Computed values

When CaAgRhH6 (F-43m) (-1.5% uniaxial strain along [001]) is calculated with HSE06, the computed minimum direct band gap is 4.638 eV.

When Ca₂MgO₃ (P3̄m1) is calculated with N12, the computed minimum direct band gap is 4.668 eV.

We ran vdW-DF on Pb₂MgSSe₂ (Imm2) and found that its computed minimum direct band gap is 1.411 eV.

We ran DD-RSH-CAM on chalcopyrite AgGaTe₂ (-2.25% [110] uniaxial strain, lateral dimensions fixed) and found that its computed minimum direct band gap is 1.441 eV. In the lab, unstrained AgGaTe2 (chalcopyrite, I-42d) shows a band gap of 1.32 eV (300 K).